Calculated properties

Ti3N (P6322) was studied in PBEsol, where its E_form equals -1.08 eV atom⁻¹.
Cl6 Fr2 Ti1 (#225) was studied in BEEF-vdW, where its E_form equals -1.99 eV atom⁻¹.
In1 Pd1 Ti1 Zn1 (#216) was studied in PBEsol, where its E_form equals -0.37 eV atom⁻¹.
Within HSE06, Mg3 Pd4 Zr1 (#123) is found to have an E_form of -0.82 eV atom⁻¹.
ordered Rb2Te0.5Se0.5 (#123) was studied in SevenNet-0 (machine-learned potential), where its E_form equals -1.04 eV atom⁻¹.
Within r²SCAN, ordered Sn0.5Ge0.25Si0.25 (#5) is found to have an E_form of 0.07 eV atom⁻¹.
Ca1 Se2 Sn1 Sr2 Te2 (#10) was studied in rSCAN (remark: doubtful: it includes the strain energy of another functional's geometry), where its E_form equals -1.62 eV atom⁻¹.
Within PET-MAD-S 1.6 (machine-learned potential), As1 Mg2 P1 Sr1 (#156) (1 + 1 superlattice) is found to have an E_form of -1.16 eV atom⁻¹.